| Crystal | Symmetry | Method | Remark | E_mix (ref. Li2S and Li2O, both Fm-3m) [meV atom⁻¹] |
|---|---|---|---|---|
| Li4SO | P4/mmm | optB88-vdW | doubtful: the cell and its end members may not have kept one structure | 121.1 |
| Li8S3O | Pm-3m | optB88-vdW | doubtful: the cell and its end members may not have kept one structure | 77.92 |